LaYAu$_{3}$ intermetallic in Cmcm, #63 by r2SCAN -> elongation of the equilibrium shape 1.03, flatness of the equilibrium shape 1.1, mean surface energy of the equilibrium shape 0.98 J/m², formation energy of a 5 nm particle -0.726 eV per atom, sphericity of the equilibrium shape 0.94
Ti4AgGaC2 in P63/mmc by r2SCAN -> elongation of the equilibrium shape 1, flatness of the equilibrium shape 1.46, share of the equilibrium shape on its main form of face 41 %, mean surface energy of the equilibrium shape 1.622 J/m², formation energy of a 5 nm particle -0.491 eV per atom, sphericity of the equilibrium shape 0.86
barium niobium oxide Ba$_{4}$Nb$_{3}$O$_{10}$ in I4/mmm, #139 by r2SCAN -> elongation of the equilibrium shape 1, flatness of the equilibrium shape 2.24, share of the equilibrium shape on its main form of face 54 %, mean surface energy of the equilibrium shape 0.82 J/m², formation energy of a 5 nm particle -2.969 eV per atom, sphericity of the equilibrium shape 0.80
zirconium cobalt silicide Zr$_{3}$CoSi$_{3}$ in C2/m, #12 by r2SCAN -> elongation of the equilibrium shape 1.05, flatness of the equilibrium shape 1.06, share of the equilibrium shape on its main form of face 16 %, mean surface energy of the equilibrium shape 2.027 J/m², formation energy of a 5 nm particle -0.658 eV per atom, sphericity of the equilibrium shape 0.95
Al$_{2}$Si$_{2}$O$_{7}$ in C2/c, #15 by r2SCAN+rVV10 -> elongation of the equilibrium shape 1.21, flatness of the equilibrium shape 1.17, share of the equilibrium shape on its main form of face 56 %, mean surface energy of the equilibrium shape 1.47 J/m², formation energy of a 5 nm particle -3.065 eV per atom, sphericity of the equilibrium shape 0.886
thorium arsenide Th$_{3}$As$_{4}$ in I$\bar{4}$3d, #220 by r2SCAN+rVV10 -> elongation of the equilibrium shape 1, flatness of the equilibrium shape 1, mean surface energy of the equilibrium shape 1.38 J/m², formation energy of a 5 nm particle -1.303 eV per atom, sphericity of the equilibrium shape 0.98
La$_{6}$Rh$_{3}$Ir intermetallic in P2$_{1}$/m, #11 by r2SCAN+rVV10 (remark: with most of the surface rearranged) -> elongation of the equilibrium shape 1, flatness of the equilibrium shape 1.145, share of the equilibrium shape on its main form of face 25 %, mean surface energy of the equilibrium shape 0.89 J/m², formation energy of a 5 nm particle -0.442 eV per atom, sphericity of the equilibrium shape 0.92
yttrium tin carbide Y$_{10}$Sn$_{4}$C$_{3}$ in I4/mmm, #139 by r2SCAN -> elongation of the equilibrium shape 1, flatness of the equilibrium shape 1.62, share of the equilibrium shape on its main form of face 47 %, mean surface energy of the equilibrium shape 0.899 J/m², formation energy of a 5 nm particle -0.603 eV per atom